DFT (PBEsol) gives Al2CO [P-4m2] (remark: without LO-TO splitting) a maximum zone-center phonon frequency (no LO-TO splitting) of 803 cm^-1.
DFT (r2SCAN) gives intermetallic SrCa3Pt4Ga2 [C2] a heat of formation of -0.99 eV/atom.
PET-OMat-S (machine-learned potential) gives MoWSi2C4 [P3m1] (remark: without LO-TO splitting) a maximum zone-center phonon frequency (no LO-TO splitting) of 790 cm^-1.
rigid-ion Morse (force field) predicts that Zn3MgGe2O8 [Cm] has a highest Γ-point phonon frequency of the simulation cell of 832.2 cm^-1.
DFT (PBEsol) gives AuCa2O2I [R-3m] a heat of formation of -2.00 eV/atom.
HLE16 predicts that Zn4InGaO7 (zinc indium gallium oxide) [P63/mmc] (-1.2% (11-20) biaxial strain) has a calculated smallest valence-to-conduction band gap at the same k-point of 3.019 eV.
DFT (r2SCAN) gives ordered Ba0.75Ca0.25Se [P4/mmm] a cell length a of 4.611 Å, a c lattice constant of 12.94 Å, a D_calc of 4.633 g/cc, an average nearest-neighbor distance ⟨dNN⟩ of 3.141 Å, a minimum distance from Ba to its nearest neighbors of 3.147 Å and a first-shell Ba bond distance (max.) of 3.416 Å.
HSEsol gives intermetallic HfNb [P21/m] (remark: without LO-TO splitting) a maximum zone-center phonon frequency (no LO-TO splitting) of 200 cm^-1.
r2SCAN0+SOC predicts that HgCd4SeTe4 [I-4] (uniaxial [110] strain of +2.4%) has a V/N of 33.5 A^3/atom.
PET-MAD-S 1.6 (machine-learned potential) predicts that Ga5N2P3 [R3m] (remark: without LO-TO splitting) has a maximum zone-center phonon frequency (no LO-TO splitting) of 644 cm^-1.
DFT (PBEsol) predicts that ZnInGe3 (zinc indium germanide) [Cm] (remark: doubtful) has an average DOS within approximately ±0.2 eV of the Fermi level of 0.286 states/eV per atom.
hybrid DFT (HSE06) gives Ti3Ni [P4/mmm] a V/N of 15.1 A^3/atom.
DFT (r2SCAN) predicts that Y2AuIn [P4/mmm] has a heat of formation of -0.79 eV/atom.
rVV10 gives SnHf2SSe5 [Cm] (uniaxial [010] strain of +1%) an elastic strain energy of 0.715 meV atom⁻¹ and a uniaxial stress (+ tensile, − compressive) of 0.883 GPa.
DFT (r2SCAN) predicts that intermetallic MgHfPd [P4/nmm] (remark: without LO-TO splitting) has a maximum zone-center phonon frequency (no LO-TO splitting) of 287 cm^-1.
vdW-DF2 predicts that intermetallic PdCu [P-6m2] has an average DOS within approximately ±0.2 eV of the Fermi level of 0.525 states/eV per atom, a mean Fermi velocity ⟨vF⟩ of 5.676 10⁵ m/s, an unscreened plasma energy averaged over polarisation directions of 5.760 eV, a ħω_p,ab of 5.965 eV, a ħω_p,c of 5.328 eV and a bulk resistivity × MFP, directional mean of 9.604 10⁻¹⁶ Ω m².